DFT results

formula; space group; method; result
Rb3SeTe; P-6, No. 174; r²SCAN+rVV10 shifted to the HSE06 gap; "theoretical onset above band gap 1.34 eV; onset of direct absorption at 10 per μm 4.06 eV; direct absorption at 589 nm 0.00 per μm; efficiency of an ideal solar cell 0.5 μm thick by direct absorption 5.5 %"
AgLaMgTe3; P21/m, No. 11; r²SCAN+rVV10; "hole mass (along b) 0.34 m_e; hole mass (at 3° from the normal to the bc plane) 0.99 m_e; hole mass (at 3° from c) 1.4 m_e"
LaIr2SnSb; P4/nmm; r2SCAN; "electrons per atom (filled shells, Sn 5s) 1.3; band centre from the Fermi level (filled shells, Sn 5s) -8.13 eV; electrons per atom (filled shells, Sn 5p) 2.6; band centre from the Fermi level (filled shells, Sn 5p) -3.60 eV; electrons per atom (filled shells, Sb 5s) 1.5; band centre from the Fermi level (filled shells, Sb 5s) -10.72 eV"
AlGa2Ti9; P4/mmm, No. 123; r2SCAN; resistivity times mean free path along worst axis 16.5 ×10⁻¹⁶ Ω m²